Computed values

Within transition-state theory with Eckart tunneling on ωB97M-V//ωB97X-D3(BJ), the gas-phase ligand-exchange reaction SiH2I2 + In(CH3)3 → SiHI2CH3 + InH(CH3)2 (remark: not checked against measurements; part of the path wasn't followed, so the barrier may be higher) is found to have a log10 per-collision reaction probability (HPL, 100 °C) of -17.5, a log10 per-collision reaction probability (HPL, 200 °C) of -15.2, a log10 per-collision reaction probability (HPL, 300 °C) of -13.7 and a log10 per-collision reaction probability (HPL, 400 °C) of -12.6.
Zn replacing Zr (ZnZr) in m-zirconium(IV) oxide (charge -1, spin 1/2, about C1 symmetry, nucleus: O with 3 Zr at 2.07 to 2.18 Å, 2.39 Å from the atom with the most spin) was studied in DD-PBE0 on HSE06 geometries (remark: this charge is never the stable one), where its Fermi contact hyperfine coupling a_iso of ¹⁷O equals -29.6 MHz, its ¹⁷O dipolar hyperfine coupling T (A∥ = a_iso + 2T) equals -28.9 MHz, its oxygen-17 quadrupole coupling constant (QCC) equals -2.38 MHz and its integrated spin magnetization in the atom's Voronoi volume equals 0.173 electrons.
Ag at an interstitial site (Ag_i) in α-aluminum(III) oxide (#167) (charge +2, spin 1/2, about Ci symmetry, nucleus: Ag with 6 O at 2.07 to 2.18 Å and 2 Al at 2.30 Å, part of the defect and with the most spin) was studied in HSE06 hybrid DFT (remark: transition-metal guests' couplings missed their lab check; the orbital term is left out, and may be large), where its anisotropic ¹⁰⁷Ag hyperfine constant b (A∥ = a + 2b) equals 32.7 MHz.
Within ωB97M-V//r2SCAN+rVV10, the ligand transfer F* + B(CH3)3 → CH3* + BF(CH3)2, which hands CH3 to a top Al atom (originally bonded to 5 F) on α-phase AlF3(11-20) (1.39 nm² cell) (remark: not checked against measurements) is found to have an energy of the lowest-energy bound state located relative to the separated reactants of -1.01 eV and a ΔE_rxn from the most strongly bound state found to the separated products of 1.18 eV.
Within HSE06 hybrid DFT, a near-interfacial As vacancy in the HfO2/GaAs(001) heterostructure (Ga-terminated substrate) (4.7 Å into the GaAs from interface 1, the upper cation-terminated (001) face of GaAs against HfO2, at a site bonded to 4 Ga) (remark: one site in one model; one charge is only metastable; this method missed its lab check) is found to have an ε(+3/+1) − E_VBM, a-HfO2 of 1.97 eV, a CTL (+3/+1) depth below the a-HfO2 CBM of 3.58 eV, an Et − Ev (+2/+1), GaAs of -0.35 eV, a CTL (+2/+1) depth below the GaAs CBM of 1.60 eV, an ε(+2/+1) − E_VBM, a-HfO2 of 1.81 eV and a CTL (+2/+1) depth below the a-HfO2 CBM of 3.74 eV.
An unsupported Ø 0.77 nm nanowire with [111] axial orientation, made of cubic triniobium aluminide (#223) (24 atoms per repeat, as Al6Nb18) was studied in r2SCAN meta-GGA (remark: magnetic here, unlike the bulk, perhaps spuriously; functionals differ widely on its moments), where its largest atomic moment, m_max equals 0.36 μ_B, its min. on-site moment μ_min (negative if antiparallel to μ_max) equals -0.11 μ_B and its net magnetic moment per 24-atom cell (sum of atomic moments) equals 2.51 μ_B.
octafluorocyclobutane adsorbed on Si(111), with one Cl on each top Si atom (coverage 0.87 per nm², intact) was studied in r2SCAN+rVV10, where its shortest nonbonded distance from F of the adsorbed species to Cl of the substrate surface equals 3.22 Å.
gaseous AlMe(NMe2) (name: (dimethylamido)(methyl)aluminium) was studied in binary-encounter-Bethe (BEB) theory on G0W0 levels//ωB97X-D3(BJ) (remark: this method missed its lab check), where its maximum of the total ionization cross section σ_ion(E) for electron collisions equals 15.6 Å².
gaseous Zn(allyl)2 (name: bis(allyl)zinc) was studied in G0W0@ωB97X-D3(BJ)//ωB97X-D3(BJ) (remark: not checked against measurements), where its binding energy of the occupied level numbered 8 from the HOMO, degenerate sets counted once equals 13.2 eV, its binding energy of the occupied level numbered 9 from the HOMO, degenerate sets counted once equals 14.3 eV, its binding energy of the occupied level numbered 10 from the HOMO, degenerate sets counted once equals 14.4 eV, its binding energy of the occupied level numbered 11 from the HOMO, degenerate sets counted once equals 15.5 eV, its binding energy of the occupied level numbered 12 from the HOMO, degenerate sets counted once equals 15.7 eV and its binding energy of the occupied level numbered 13 from the HOMO, degenerate sets counted once equals 16.7 eV.
Within r2SCAN meta-GGA, the vacancy–H complex (V_O–H_i) in bixbyite scandium sesquioxide (charge +1, atom: Sc with 5 O at 2.04 to 2.14 Å and 1 H at 2.17 Å, 2.2 Å from the defect) (remark: the H fills the vacancy) is found to have a Sc Bader charge q (ground state) of 2.03 e and a change in Sc Bader charge relative to the perfect crystal of -0.04 e.
Within HSE06-D3(BJ)//r2SCAN+rVV10, the etch step *Sn + *OH + HBr(g) → *Sn-Br + H2O(g) (HBr turning OH into H2O; once the site has reacted with 1 HBr) on clean rutile SnO2(110) surface (1.29 nm² cell) (remark: not checked against measurements; a better way to the gas may need less; sensitive to the slab's thickness) is found to have a desorption energy of the gas-phase product of 2.06 eV.
the reaction Ru(EtCp)(dmpd)* → Ru(cyclo[C(CH2CH3)CCHCHCH])(dmpd)* + H* on Ru(10-15) (dmpd: 2,4-dimethylpentadienyl) was studied in r2SCAN+rVV10//rev-vdW-DF2 (remark: the same calculation in rev-vdW-DF2 missed its lab check; the barrier may be far too high, as the path may not begin at the reactant's lowest pose; no saddle, as the path falls straight to the products), where its maximum energy along the proposed reaction path, relative to the adsorbed reactant equals 0.39 eV and its peak energy of the proposed reaction pathway with respect to the gaseous reactant equals -4.31 eV.
Within r2SCAN ΔSCF on r2SCAN+rVV10 geometries, a C atom (bonded to N and 3 C) of intact adsorbed tBuNH2 on pristine rhodium (111) substrate (coverage 1.01 per nm²) (remark: not checked against measurements; the hole is probably overscreened in this small cell) is found to have a core-level C 1s binding-energy shift (relative to C bonded to N and 3 C in gaseous tBuNH2, after adding the adsorbate-free surface's work function) of -0.03 eV and a final-state (screening) part of the C 1s shift (relative to C bonded to N and 3 C in gaseous tBuNH2, after adding the adsorbate-free surface's work function) of -2.00 eV.
Within DD-r2SCAN, Mg on Si's site next to interstitial C in 4H-SiC (P63mc) (on the quasi-cubic site of Si, net spin 1 μB at charge +1 and 0 μB at charge 0, in a metastable form at charge +1) is found to have an E(0/+) - E_VBM of 0.38 eV and an E_CBM - E(0/+) of 3.12 eV.
Al-substituted perovskite BaTiO3 (1 Al_Ti + 1 H_i per 8 f.u.) (lowest arrangement found, stress-free, space group P1, pseudocubic axes a ≤ b ≤ c, single domain at 0 K and fixed strain) was studied in DFT (PBEsol) (remark: the same calculation in r2SCAN+rVV10 missed its lab check; the cell is polar, so this may be a frozen ferroelectric's response), where its large-signal εr (E ∥ a, ±1 MV/cm) equals 133, its induced dipole moment per unit volume along a at 1 MV/cm (stiffer bias polarity) equals 11.21 μC/cm², its dielectric energy density under 1 MV/cm applied in the less polarizable sense along a equals 5.03 J/cm³, its P_ind at 1 MV/cm along the more polarizable of +a and −a equals 12.13 μC/cm² and its Wst (1 MV/cm, E ∥ a, softer sense) equals 4.19 J/cm³.
Within DFT (PBEsol), the band of the antisymmetric N-H stretch of NH2 bonded to Si (one mode per cell) at the reacting site after the step N-H* + Hf(NMe2)4 → N-Hf(NMe2)3* + HNMe2 on NH2/NH-terminated β-Si3N4(10-10) (4.5 NH2 nm⁻², 4.5 NH nm⁻²) (1.3 nm² cell) (remark: such values missed their lab check in r2SCAN+rVV10; the product may have lower forms) is found to have a harmonic vibrational frequency of 3531 cm⁻¹.
Within LAK on r2SCAN geometries, a Ga atom (bonded to 4 O; 2.73 Å from the defect) at an O vacancy (charge +2; the missing O was bonded to 3 Ga; nearest metals Ga at 2.7 Å, Ga at 2.7 Å, Ga at 3.3 Å, Zn at 3.3 Å and Ga at 3.3 Å) in non-crystalline Ga-Zn oxide of metal composition Ga:Zn = 2:1 (remark: such values missed their lab check; a learned potential made the glass) is found to have a C_Q(⁷¹Ga) of 31.5 MHz.
An O atom (neighbours Zn at 2.04 Å (which has 5 O), Zn at 2.07 Å (4 O), In at 2.08 Å (5 O), Zn at 2.15 Å (4 O); 2.41 Å from the defect) at an O vacancy (charge +2; the missing O was bonded to 1 In and 3 Zn; nearest metals Zn at 2.2 Å, Zn at 2.2 Å, Zn at 2.3 Å, In at 2.4 Å and Zn at 3.0 Å) in amorphous In-Ga-Zn oxide (In:Ga:Zn = 1:3:6) (1 eV broadening, energy scale calibrated to ZnO's measured peak) was studied in r2SCAN with a full core hole (remark: not checked against measurements; a learned potential made the glass; includes a lasting rearrangement of the glass), where its O K-edge σ_abs at peak 1 of 4 equals 1.14 Mb, its peak absorption cross section at the oxygen K edge (2nd peak out of 4) equals 0.73 Mb, its peak absorption cross section σ_peak at the oxygen K edge (3rd peak out of 4) equals 0.61 Mb and its peak absorption cross section σ_peak at the oxygen K edge (4th peak out of 4) equals 0.45 Mb.
Hf0.5Zr0.5O2 (Pca2₁) doped with Sn at 6.25% of the cation sublattice ((111) film at +2% biaxial strain, one quasi-random Hf15Zr15Sn2O64 cell, uniform polarization reversal through the tetragonal structure) was studied in r2SCAN+rVV10 (remark: not checked against measurements), where its ferroelectric switching barrier equals 47.8 meV per formula unit, its ΔE(reversed − initial), same dopant site occupancy equals 4.5 meV per formula unit, its spontaneous polarisation along c, taken as half the switched charge equals 45.0 μC/cm² and its spontaneous polarisation normal to the film surface, Ps,⊥ equals 25.7 μC/cm².
Within ωB97X-D3(BJ), the gas-phase protolysis In(CH3O)2(CH3) + CH3OH → In(CH3O)3 + CH4 is found to have a d(In-C) for the reacting bond of reactant 1 of 2.11 Å, a BO_Mayer(In–C) of the reacting bond in reactant 1 of 1.09, a q(In) (Hirshfeld, reactant 1) of 0.74 e, a length of the hydrogen–oxygen bond that reacts in the second reactant of 0.96 Å and a MBO of the reacting H–O bond in reactant 2 of 0.98.
Within LAK on r2SCAN geometries, an O atom (bonded to 3 Ga; 2.63 Å from the defect) at interstitial H (charge -1; as H on metal; nearest metals Ga at 1.6 Å, Ga at 2.1 Å, In at 2.9 Å, Ga at 3.0 Å and Ga at 3.0 Å) in non-crystalline In-Ga oxide of metal composition In:Ga = 1:5 (remark: such values missed their lab check; a learned potential made the glass; usually not the lowest form at this charge) is found to have a C_Q (e²qQ/h) of ¹⁷O of 5.41 MHz.
Within LC-ωPBE-D3(BJ)/SMD//B3LYP-D4 with no outer waters and a literature proton hydration energy, the formation of neutral [Ce(C6H5O7)(OH)(H2O)4] and H⁺ from the [Ce(C6H5O7)(H2O)5]⁺ cation in water (ligand, in any protonation state: citrate) (remark: the same calculation in ωB97M-V/SMD missed its lab check; the method's mean absolute error on like measurements is 4.1 log units) is found to have a negative base-10 logarithm of the acid dissociation constant at 25 °C of 3.9.
A Ga atom (bonded to 3 N at 2.05 to 2.08 Å and 1 Hf at 2.96 Å; 3.8 Å from the defect's centre; 0.6 Å into the GaN from the interface at the Ga face (0001) of GaN) at an O vacancy (charge 0; 2.5 Å into the amorphous HfO2 from the interface at the Ga face (0001) of GaN) in a stack of HfO2/GaN(0001) stack was studied in PBEsol ΔSCF on HSE06 geometries (remark: atoms' shifts narrowly missed their lab check; one small model of the interface; atoms move off their sites), where its Ga 2p chemical shift relative to the same atom in the absence of the defect equals -1.07 eV, its initial-state component of the Ga 2p CLS vs. the same atom in the defect-free cell equals -0.65 eV and its final-state contribution to the Ga 2p core-level shift relative to the same atom without the defect equals -0.42 eV.
Zr replacing Cd (ZrCd) in cubic cadmium(II) telluride (net spin 0 μB at charge +2 and 1 μB at charge +1) was studied in HSE06 hybrid DFT (remark: such values missed their lab check), where its PL band width W(0 K) for electron capture by the +2 state equals 0.14 eV and its PL band width W(0 K) for hole capture by the +1 state equals 0.14 eV.